Computed values

Ti2V3C4 [C2/m], interstitial Al atom by r2SCAN (remark: with one C atom pushed out of its site, with the framework broken) → binding energy of an extra aluminum atom to the host lattice -4.60 eV
Hf2ZrNi4Si4 [Immm], interstitial Al atom by r2SCAN (remark: with the framework broken) → binding energy of an extra aluminum atom to the host lattice -3.19 eV
sodium gallate [Pbca], interstitial Al atom by r2SCAN (remark: with the framework broken) → binding energy of an extra aluminum atom to the host lattice -2.12 eV
scandium carbodiimide [R-3c], interstitial Al atom by r2SCAN (remark: with one Sc atom pushed out of its site, may include the filling of a band, with the framework broken) → binding energy of an extra aluminum atom to the host lattice -1.57 eV
cobalt triphosphide [Im-3], interstitial Al atom by r2SCAN → binding energy of an extra aluminum atom to the host lattice -2.01 eV, single-Al insertion potential -0.67 V, ΔV_rel(Al_i) 6.1 Å³, net cell magnetic moment change ΔM for one added Al atom 0.00 μB
chromium dinitride [P63/mmc], interstitial Al atom by r2SCAN (remark: may include the filling of a band, with the framework broken) → binding energy of an extra aluminum atom to the host lattice -5.47 eV
zinc silicate phase IV, interstitial Al atom by r2SCAN (remark: with one Zn atom pushed out of its site, may include the filling of a band, with the framework broken) → binding energy of an extra aluminum atom to the host lattice -1.24 eV
GaZr4N3 [P63/mmc], interstitial Al by r2SCAN (remark: with one Ga atom pushed out of its site, with the framework broken) → binding energy of an extra aluminum atom to the host lattice -0.22 eV
Hf4Co2Cd5 [P2/m], interstitial Al atom by r2SCAN (remark: with one Cd atom pushed out of its site, with the framework broken) → binding energy of an extra aluminum atom to the host lattice -0.09 eV
Lu2W3O12 [Pbcn], interstitial Al by r2SCAN → binding energy of an extra aluminum atom to the host lattice -1.65 eV, single-Al insertion potential -0.55 V, ΔV_rel(Al_i) -48.4 Å³, net cell magnetic moment change ΔM for one added Al atom 1 μB
Ruddlesden–Popper Ba3Zr2O7, interstitial Al atom by r2SCAN (remark: may include the filling of a band) → binding energy of an extra aluminum atom to the host lattice -5.00 eV, single-Al insertion potential -1.67 V
Zr2Al4C5 [R-3m], interstitial Al by r2SCAN → binding energy of an extra aluminum atom to the host lattice 0.14 eV, single-Al insertion potential 0.05 V, ΔV_rel(Al_i) 6.4 Å³, net cell magnetic moment change ΔM for one added Al atom 0.00 μB